When a threefold As with two Ga and one As neighbour, carrying a dangling bond, near the interface of Al2O3 on As-terminated GaAs(001) (1.6 Å into the GaAs from interface 2, the lower As-terminated (001) face of GaAs against Al2O3, total charge 0, reaction: As-H + H′2 → As-H′ + HH′) is calculated with HISS (remark: one path at one site in one model; an end point may not be fully relaxed; the path dips below its end; not checked against measurements), the ΔE of the final state (reference: passivated site alone at q = 0 and free H2) is 0.23 eV.